Computed values

| compound | symmetry | case | functional | N(E) within ~0.4 eV of EF [states/eV per atom] |
|---|---|---|---|---|
| Ag2CuSiS4 | I-4 | substitutional In on the Si site (In_Si), 1 of 4 replaced | BEEF-vdW | 0.642 |
| TaPd9Sb2 | P4/mmm | substitutional Zn on the Pd site (Zn_Pd) (site 1 of 4), dopant: Zn, 11.1% | PBEsol | 0.840 |
| WP2 | C2/m | Cl substituting for P (6-fold site), 1 in 24 | HSE03 | 0.268 |
| Sr2Au6Zn3 | R-3c | neutral Sr vacancy (V_Sr), supercell size: 44 atoms | PBEsol | 0.348 |
| V2Ni13 | P-1 | neutral Ni vacancy (Vac_Ni) (site 4 of 7), supercell size: 30 atoms | HSE12s | 0.685 |
| SrPdAg4 | F-43m | neutral Ag vacancy (V_Ag), supercell size: 24 atoms | r2SCAN+rVV10 | 0.289 |
| W4MoC5 | P-6m2 | Ti substituting for W (site 1 of 2), 1 in 16 | PBEsol | 0.253 |
| YScCu2Ga2 | P-3m1 | - | HSE06 | 0.364 |